Crystal	Space group	Theory	Photon energy hν at the 1 per micron onset of direct absorption [eV]	Calculated onset–gap separation (E$_{onset}$ − E$_{gap}$) [eV]	Photon energy hν at the 10 per micron onset of direct absorption [eV]	Absorption coefficient at 589 nm from direct transitions [per μm]	Theoretical maximum power conversion efficiency of a 0.5 μm thick solar cell from direct absorption [%]
M-type LuTaO$_{4}$	-	r2SCAN shifted to the HSE06 gap	6.00	0.25	6.22	0.00	0.0
RbKGeSeS2	C2/m	r2SCAN+rVV10 shifted to the HSE06 gap	3.39	0.41	4.09	0.00	1.5
KLiY$_{2}$O$_{4}$	Cmcm, orthorhombic	r2SCAN shifted to the HSE06 gap	5.72	0.54	6.11	0.00	0.0
AcSb5O12	R-3m	r2SCAN shifted to the HSE06 gap	4.92	0.24	4.95	0.00	0.0